Sc-Ni-In compound ScNiIn₂ [Cmcm] / r2SCAN / theoretical density 7.29 g/cm^3 / energy above the convex hull of competing phases -18 meV per atom / cohesive energy (E_coh) 3.82 eV atom⁻¹ / N(EF) 0.41 per eV per atom
LaH₂S₂I [P2₁/m] / r2SCAN / theoretical density 4.17 g/cm^3 / energy above the convex hull of competing phases -17 meV per atom / cohesive energy (E_coh) 3.85 eV atom⁻¹
RaCuSi₂O₆ [P4/mmm] / r²SCAN+rVV10 / theoretical density 5.10 g/cm^3 / energy above the convex hull of competing phases 15 meV per atom / cohesive energy (E_coh) 5.95 eV atom⁻¹
Cs₂SiH₂Br₄ [I4/mmm] / r²SCAN+rVV10 / theoretical density 3.55 g/cm^3 / energy above the convex hull of competing phases 35 meV per atom / cohesive energy (E_coh) 3.02 eV atom⁻¹
Y-Ni-In compound YNi₄In [F4̄3m] / r2SCAN / theoretical density 8.53 g/cm^3 / energy above the convex hull of competing phases -23 meV per atom / cohesive energy (E_coh) 4.55 eV atom⁻¹ / N(EF) 0.68 per eV per atom
Ra-Ca-Bi compound RaCa₂Bi₂ [Pnma] / r²SCAN+rVV10 / theoretical density 5.76 g/cm^3 / energy above the convex hull of competing phases 69 meV per atom / cohesive energy (E_coh) 3.26 eV atom⁻¹
PbFCl-type calcium hydride chloride [P4/nmm] / r²SCAN+rVV10 / theoretical density 2.59 g/cm^3 / energy above the convex hull of competing phases -42 meV per atom / cohesive energy (E_coh) 3.76 eV atom⁻¹ [measured: density = 2.45 g/cm³ (PbClF type, 298 K)]
CaLa2Cu2O6 [I4/mmm] / r2SCAN / theoretical density 6.40 g/cm^3 / energy above the convex hull of competing phases 9 meV per atom / cohesive energy (E_coh) 5.71 eV atom⁻¹
WC-type MoN [P-6m2] / PBE / theoretical density 8.97 g/cm^3 / cohesive energy (E_coh) 6.10 eV atom⁻¹ / N(EF) 0.55 per eV per atom [measured: MoN (hexagonal): density = 9.18 g/cm³ (theoretical (full) density)]
KCu₂NbS₄ (potassium copper niobium sulfide) [Ama2] / PBE / theoretical density 3.28 g/cm^3 / energy above the convex hull of competing phases -4 meV per atom / cohesive energy (E_coh) 4.26 eV atom⁻¹
Y-Ni-Au compound Y₂NiAu [Fm3̄m] / r2SCAN / theoretical density 8.45 g/cm^3 / energy above the convex hull of competing phases 89 meV per atom / cohesive energy (E_coh) 4.66 eV atom⁻¹ / N(EF) 0.71 per eV per atom
Zn₂P₂S₆ (zinc phosphorus trisulfide) [C2] / r²SCAN+rVV10 / theoretical density 2.96 g/cm^3 / energy above the convex hull of competing phases 18 meV per atom / cohesive energy (E_coh) 3.40 eV atom⁻¹ [measured: Zn2P2S6 (monoclinic, C2/m): density = 3.24 g/cm³ (calculated from X-ray cell)]
CuZrF₆ (copper(II) hexafluorozirconate) [I4/m] / r²SCAN+rVV10 / theoretical density 3.61 g/cm^3 / energy above the convex hull of competing phases 77 meV per atom / cohesive energy (E_coh) 5.10 eV atom⁻¹
Cu₂Fe₂TeSeS₂ [C2] / PBEsol / theoretical density 5.52 g/cm^3 / N(EF) 0.33 per eV per atom
RbMgAu4 [Cmmm] / r2SCAN / theoretical density 11.04 g/cm^3 / energy above the convex hull of competing phases 50 meV per atom / N(EF) 0.29 per eV per atom
Nb-Rh compound Nb₉Rh [Cmcm] / PBE / theoretical density 8.62 g/cm^3 / energy above the convex hull of competing phases 134 meV per atom / cohesive energy (E_coh) 6.85 eV atom⁻¹ / N(EF) 1.24 per eV per atom
Bi₂Sc₂Hf₃S₁₂ (bismuth scandium hafnium sulfide) [P1] / r²SCAN+rVV10 / theoretical density 5.27 g/cm^3 / cohesive energy (E_coh) 5.22 eV atom⁻¹
Ta₃Co₂Si₃ (tantalum cobalt silicide) [Cmcm] / PBE / theoretical density 11.16 g/cm^3 / energy above the convex hull of competing phases 26 meV per atom / cohesive energy (E_coh) 6.67 eV atom⁻¹ / N(EF) 0.61 per eV per atom
NaLi₅B₂N₄ [Cmcm] / r2SCAN / theoretical density 1.89 g/cm^3 / energy above the convex hull of competing phases 26 meV per atom / cohesive energy (E_coh) 4.27 eV atom⁻¹
Sc-Mn-Ir compound Sc₂MnIr [Fm3̄m] / r2SCAN / theoretical density 7.86 g/cm^3 / cohesive energy (E_coh) 5.22 eV atom⁻¹ / N(EF) 0.527 per eV per atom
ramsdellite-type titanium dioxide / PBE / theoretical density 3.77 g/cm^3 / energy above the convex hull of competing phases 59 meV per atom / cohesive energy (E_coh) 6.84 eV atom⁻¹ [measured: density = 3.87 g/cm³ (TiO2-R (ramsdellite)); TiO2 (phase not stated): cohesive energy = 1913 kJ/mol (atomisation enthalpy at 298 K)]
(AsCl₄)(BCl₄) [P4̄2m] / r²SCAN+D4 / theoretical density 2.21 g/cm^3 / energy above the convex hull of competing phases 18 meV per atom
CoMnF6 [R-3] / r2SCAN / theoretical density 4.12 g/cm^3 / energy above the convex hull of competing phases -48 meV per atom / cohesive energy (E_coh) 4.20 eV atom⁻¹
CdFeMo₂O₈ (cadmium iron molybdenum oxide) [P2] / r2SCAN / theoretical density 5.81 g/cm^3 / energy above the convex hull of competing phases 39 meV per atom / cohesive energy (E_coh) 5.21 eV atom⁻¹